Computed values

Q: What does DFT (r2SCAN) give for the complex formed by a B dopant on a Si site and a P dopant on a Si site in 4H-SiC (4H polytype, charge 0, Cs symmetry, atom: the defect's P, with 4 C as neighbours) (remark: the defect has a further local mode, which wasn't calculated)?
A: The on-site force constant (stiffest axis, with all other atoms held) is 30.6 eV/Å², the on-site force constant (middle axis, with all other atoms held) is 30.3 eV/Å² and the on-site force constant (softest axis, with all other atoms held) is 27.7 eV/Å².

Task: estimate the DFT (r2SCAN) result for C on O's site next to Hf on Zr's site in monoclinic ZrO2 (P21/c) (charge +4, at a 3-fold site of O, C1 symmetry, atom: the defect's C, with 2 O and 2 Zr as neighbours) (remark: the structure may be metastable in r2SCAN).
Answer: on-site force constant (stiffest axis, with all other atoms held) 51.4 eV/Å², on-site force constant (middle axis, with all other atoms held) 42.1 eV/Å² and on-site force constant (softest axis, with all other atoms held) 12.2 eV/Å²